{"compound": "(101) surface of α-cristobalite SiO2 with a single-silanol density of 4.9 nm⁻²", "system": "surface O atom (bonded to H, and to Ge of the adsorbate; accepting an H bond from O, donating an H bond to O; 0.6 Å above the adsorbate-free surface's top heavy atom) beside reacted GeH2 (turned into GeH3O (with OH from the slab, on Si)), areal coverage of 0.61 per square nanometer", "method": "PBEsol ΔSCF on r2SCAN+rVV10 geometries", "remark": "its lab check passed, but had no case like this; other products may be lower", "O 1s XPS peak position on a binding-energy scale zeroed at the adsorbate-free surface's vacuum level and calibrated with one measured line [eV]": 537.60, "XPS chemical shift of O 1s from the substrate component [eV]": -0.34}